Crystal	Case	Functional	Remark	d(Mo–O) of the reacting pair at the TS [Å]	d(Cl–Si) of the reacting pair at the TS [Å]	d(Mo–Cl) of the reacting pair at the TS [Å]	d(O–Si) of the reacting pair at the TS [Å]
amorphous SiO₂ with 4.1×10¹⁴ OH/cm²	reaction [C2H3O2]* + MoOCl4 → Cl* + [C2H3O2]MoOCl3 at a full inhibitor layer of acetic acid (bound by AcOH + OH* → C2H3O2* + H2O; 3.4 per nm²), 1.45 nm² cell	r2SCAN+rVV10	an unconfirmed saddle; one patch of a glass that a learned potential made; the slab has a lower form	2.30	2.25	2.64	2.09